Computed values

GaN in the flat-layer P6_3/mmc-type hexagonal structure (planarity imposed), with Zn on 8.33% and Zr on 8.33% of cation sites, epitaxially strained to the (0001) plane of the wurtzite phase at 0% biaxial strain, single Ga40Zn4Zr4N48 SQS / r2SCAN+rVV10 / volume per cation site: 22.58 Å³ / c/a ratio: 1.557 / mean in-plane stress (positive if tensile): -17.2 GPa
aqueous-phase reaction of HF2⁻ with GeH2(GeH3)-GeH3 (Ge cluster model) that breaks the Ge-Ge bond, 1 extra explicit H2O, 1 M etchant, direct path, no adduct / ωB97M-V/SMD//B3LYP-D4 (remark: this method missed its lab check; with so few waters the separated reactants lie too high, so the etchant seems too reactive) / electronic energy of the reactant complex relative to the separated reactants: -15.8 kJ/mol / electronic energy of the transition state relative to the separated reactants (2 Ge-F bonds form, Ge-Ge breaks and H transfer): 100.1 kJ/mol / electronic energy of the product complex relative to the separated reactants: -11.4 kJ/mol
N out-diffusion at the Rh(100) surface, 5.2 at./nm² of adsorbed N (3 per simulation cell), weakest-bound atom migrating from the deeper (2.15–4.3 Å) to the shallower (≤ 2.15 Å) subsurface region, most stable site in each, others as surface spectators / rev-vdW-DF2 + harmonic transition-state theory (remark: not checked against measurements) / log10 of the rate constant in s⁻¹ (200 °C): 0.1 / log10 of the rate constant in s⁻¹ (300 °C): 2.3 / log10 of the rate constant in s⁻¹ (400 °C): 3.9
tellurobismuthite (Bi2Te3), Sn(Bi) / HSE06 (remark: spin-orbit coupling matters here, and is left out; may be too deep; this method missed its lab check) / transition level above valence band (0/-1): 0.21 eV / transition level below conduction band (0/-1): 0.65 eV
Hf0.5Zr0.5O2/SiO2 on a (001)-oriented silicon substrate, Zr atom (bonded to 6 O at 1.98 to 2.21 Å; 4.4 Å from the defect's centre; 4.9 Å into the amorphous Hf0.5Zr0.5O2 from the SiO2/Hf0.5Zr0.5O2 interface nearest the channel's upper face) at interstitial H (charge +1; 4.9 Å into the amorphous Hf0.5Zr0.5O2 from the SiO2/Hf0.5Zr0.5O2 interface nearest the channel's upper face) in a stack / r2SCAN ΔSCF on HSE06 geometries (remark: atoms' shifts narrowly missed their lab check; one small model of the interface; a final state kept from drawing electrons into an empty level) / core-level Zr 3d binding-energy shift (relative to the mean line inside the amorphous Hf0.5Zr0.5O2 without the defect): 0.01 eV
the aqueous conversion of [Sn(HPO4)(OH)3(H2O)2]⁻ (octahedral, singlet, ligand bound by 1 phosphoryl O, protonated at phosphoryl O) to [Sn(H2PO4)(OH)4]⁻ (trigonal bipyramidal, singlet, ligand bound by 1 phosphoryl O, protonated at phosphoryl O ×2), balanced by liquid water; ligand, in any protonation state: phosphate / PBE0-D3(BJ)/SMD//B3LYP-D4 with no outer waters (remark: not checked against measurements) / standard Gibbs energy change at 25 °C: 1.7 kJ/mol
NH2 adsorbate on Mo(110) precovered with acetylacetonate (acac) at an areal density of 2.3 nm⁻², 1.75 nm² cell, acac: acetylacetonate / r2SCAN+rVV10//rev-vdW-DF2 (remark: the same calculation in rev-vdW-DF2 missed its lab check on clean surfaces; the layer rearranges into a lower form than its reference; the clean surface's cell may differ in width) / change in adsorption energy from the clean surface (positive if weaker): 0.15 eV
corundum (Al2O3), C(O)-Ca(Al) complex, charge 0, spin 1/2, about C1 symmetry, nucleus: Al with 5 O at 1.85 to 1.99 Å and 1 C at 2.14 Å, 2.14 Å from the atom with the most spin / PBEsol on HSE06 geometries (remark: this charge is never the stable one; the isotropic part lacks core polarization) / isotropic ²⁷Al hyperfine coupling a: 71.8 MHz / axial ²⁷Al hyperfine coupling b (A∥ = a + 2b): 7.67 MHz